Calculated properties

AlGa3N2As2 [P3m1] by HSE (remark: without LO-TO splitting) => top optical phonon 655 cm⁻¹
trigonal H2Mg2O3 [P-3m1] by BEEF-vdW (remark: without LO-TO splitting) => top optical phonon 3871 cm⁻¹
LuInS2 [R3m], on the lattice of LuInSe2 by GGA-PBEsol (remark: without LO-TO splitting) => top optical phonon 256 cm⁻¹
tetragonal La2SrIn [P4/mmm] by HSE (remark: without LO-TO splitting) => top optical phonon 110 cm⁻¹
tetragonal Mg3Pt2Au [P4/mmm] by GGA-PBEsol (remark: without LO-TO splitting) => top optical phonon 315 cm⁻¹
monoclinic La2YLuO6 [P21/c] by MACE-MPA-0+D3(BJ) (machine-learned potential) (remark: without LO-TO splitting) => top optical phonon 606 cm⁻¹
Be2CdZnSe4 [Amm2] by r²SCAN (remark: without LO-TO splitting) => top optical phonon 507 cm⁻¹
rhombohedral Ge9C [R3m] by GGA-PBEsol (remark: without LO-TO splitting) => top optical phonon 620 cm⁻¹
trigonal InGaPSb [P3m1] by r²SCAN (remark: without LO-TO splitting) => top optical phonon 310 cm⁻¹
Ru3AgCu2 [P4/mmm] by PET-OMAD-S (machine-learned potential) (remark: without LO-TO splitting) => top optical phonon 243 cm⁻¹
trigonal CoNiCuSn2 [P3m1] by r²SCAN (remark: without LO-TO splitting) => top optical phonon 268 cm⁻¹
monoclinic IrAgCu3 [Cm], +3.6% (001) biaxial strain by PET-OMAD-S (machine-learned potential) (remark: without LO-TO splitting) => top optical phonon 240 cm⁻¹